Calculated properties

Sc4As3Se in Cmmm, (010) surface; r²SCAN (remark: on the ScAs side of (010), N next to Sc, H to As and Sc); energy barrier for NH3 dissociation from the molecularly adsorbed state (r²SCAN) 1.69 eV; kinetic barrier to dissociative adsorption of NH3 gas with the r2SCAN meta-GGA 0.64 eV; r2SCAN TS energy for NH3 dissociation relative to the gas-phase molecule and clean surface 0.64 eV